First-principles data

- Mg4CdSe5 (space group R3m), (11-20) surface, 8.5 Å film: PBE average nearest-neighbor distance ⟨d<sub>NN</sub>⟩ 2.548 Å, distance between the top and bottom atomic planes of the slab 7.059 Å, shortest interatomic contact 2.517 Å
- GaAlN2 (space group P3m1), neutral Ga-on-N antisite (next to 3 Al and 1 Ga), 36-atom cell: PBEsol mean outward displacement of first-shell atoms from the defect site 0.329 Å, maximum host-atom displacement Δr<sub>max</sub> 0.343 Å
- Co2 Pd1 Pt1 (space group Pmmm, No. 47): RPBE net spin moment 1.1 μ_B/atom
- Rh2O3 (space group R-3c), Ni substituting for Rh, 1 in 16: vdW-DF-cx total spin magnetic moment of the cell 1.06 Bohr magnetons, maximum site-projected spin moment 0.974 Bohr magnetons
- anatase (TiO<sub>2</sub>), (100) surface plane, 5.7 Å slab: PBEsol average nearest-neighbor distance ⟨d<sub>NN</sub>⟩ 1.856 Å, distance between the top and bottom atomic planes of the slab 4.394 Å, shortest interatomic contact 1.788 Å
- As2Se3 (space group C2/m), sheet, 2 layers: LDA ionization energy 5.4 eV
- matlockite (PbFCl), with -1.5% equibiaxial strain applied parallel to (001): PBE cell length a 4.081 Å, unit-cell parameter c 7.558 Å; vs experiment: unstrained PbFCl (matlockite, P4/nmm): a = 4.106, c = 7.23 Å
- Hf1 O4 Sn1 (space group P-42<sub>1</sub>m, No. 113): PBE0 calculated max. energy gap near E<sub>F</sub> 5.112 eV, calculated HOMO-LUMO energy gap ΔE<sub>HL</sub> 5.112 eV
- C6 Mo3 Nb1 Ta1 Zr1 (space group Pm, No. 6): PBEsol mean separation ⟨d⟩ between tantalum and its 6 closest neighbors 2.185 Å, mean separation ⟨d⟩ between niobium and its 6 closest neighbors 2.196 Å
- ordered Ga<sub>0.5</sub>Al<sub>0.5</sub>BN<sub>2</sub> (space group Cm, No. 8): PBEsol isotropic aggregate V<sub>P</sub> 10.46 km/s, polycrystalline shear wave velocity 6.128 km/s, θ<sub>D</sub> from elastic constants 1001 K
- Ge1 Si1 W1 (space group I4mm, No. 107), Mo<sub>W</sub>, 1 out of 9: PBEsol ΔE<sub>sub</sub> -0.6 eV
- Bi2 S1 Se1 Te1, 2D sheet: PET-OMat-S (machine-learned potential) (remark: doubtful: the cell and its end members may not have kept one structure) alloy formation energy referenced to the corresponding Bi<sub>2</sub>Te<sub>2</sub>Se and Bi<sub>2</sub>S<sub>2</sub>Se sheets 26.14 meV atom⁻¹
- Au2 In1 Sc1(110) surface (space group Fm-3m, No. 225), 9.5 Å slab: r2SCAN+rVV10 (remark: doubtful: it includes the strain energy of another functional's geometry) surface energy γ 1.3 J/m²
- Pb1 Se1 (space group Cmcm, No. 63), Bi<sub>Se</sub>, 1 out of 12: rev-vdW-DF2 ΔE<sub>sub</sub> 2.0 eV
- O3 Sn1 Zn1(100) surface (space group C2/m, No. 12), 12.6 Å slab: PBE+D3 CBM depth below vacuum 5.6 eV
- Bi1 Ge1 Sb1 Te4 (space group Pm, No. 6): RPBE (remark: doubtful: it includes the strain energy of another functional's geometry) formation energy per atom -0.1 eV per atom